Calculated properties

| Formula | Symmetry | System | Method | Remark | Formation enthalpy [eV atom⁻¹] |
|---|---|---|---|---|---|
| ZrSe1.939O0.061 | P-3m1 | random mixed crystal | r²SCAN+rVV10 | The cell didn't keep the structure that is given, since its atoms moved up to 0.9 Å from their sites, so its values are those of a distorted form | -1.62 |
| MnCoAs | Pnma | - | DFT (r2SCAN) | - | -0.29 |
| BiNi2SnO6 | R3 | - | DFT (r2SCAN) | - | -1.31 |
| CoCrTe4 | P2/m | - | r²SCAN+rVV10 | - | -0.23 |